DFT results

HSE06 on r2SCAN geometries run on low-density non-crystalline InGaZnO4 (mass density 5.53 g/cm³), H atom (neighbours In at 1.83 Å (which has 4 O), In at 2.13 Å (4 O); nearest O at 2.55 and 2.58 Å) at an O vacancy holding two H (charge +2; as one H on metal and a hydroxyl; the missing O was bonded to 2 In and 2 Zn; nearest metals In at 1.9 Å, In at 2.1 Å, Zn at 2.4 Å, Zn at 3.1 Å and Ga at 3.6 Å) (remark: such values missed their lab check, which had only other elements; a learned potential made the glass) finished: ²H quadrupole coupling C_Q (eQV_zz/h) = 0.054 MHz, η (EFG) = 0.05